Calculated properties

Q: What does r2SCAN+rVV10 on rev-vdW-DF2 geometries give for an ordered monolayer of the phosphonic acid C11H23O3P (R-PO(OH)2 → RPO3H* + H*, R = undec-10-enyl, H* on a surface anion) on clean GaN(10-10) (2.43 molecules per nm², 2 per cell) (remark: not checked against measurements; protons moved, so the layer isn't quite the equation's product)?
A: The per-molecule reaction energy ΔEr (from the uncoated surface and gaseous reactant, ΔEr < 0 favorable) is -6.26 eV.

Q: What does optB88-vdW on rev-vdW-DF2 geometries give for an ordered monolayer of the carboxylic acid C12H25NO2 (R-COOH → RCOO* + ½ H2, R = 11-aminoundecyl) on clean RuAl(110) (5.32 molecules per nm², 2 per cell) (remark: not checked against measurements; r2SCAN+rVV10's magnetism here may be an artefact)?
A: The per-molecule reaction energy ΔEr (from the uncoated surface and gaseous reactant, ΔEr < 0 favorable) is -2.89 eV.

Task: estimate the rev-vdW-DF2 result for an ordered monolayer of the carboxylic acid C12H24O2 (R-COOH → RCOO* + H*, R = undecyl, H* on a surface anion) on unpassivated (10-10) face of wurtzite ZnO (3.98 molecules per nm², 2 per cell) (remark: not checked against measurements).
Answer: per-molecule reaction energy ΔEr (from the uncoated surface and gaseous reactant, ΔEr < 0 favorable) -2.88 eV and areal reaction energy ΔE/A (uncoated surface and gas as reference, ΔE < 0 favorable) -11.5 eV/nm²

Q: What does rev-vdW-DF2 give for an ordered monolayer of the carboxylic acid C19H38O2 (R-COOH → RCOO* + ½ H2, R = octadecyl) on clean NiAl(110) (3.46 molecules per nm², 2 per cell) (remark: not checked against measurements)?
A: The per-molecule reaction energy ΔEr (from the uncoated surface and gaseous reactant, ΔEr < 0 favorable) is -2.94 eV, the areal reaction energy ΔE/A (uncoated surface and gas as reference, ΔE < 0 favorable) is -10.2 eV/nm² and the WF of the uncoated surface is 4.89 eV.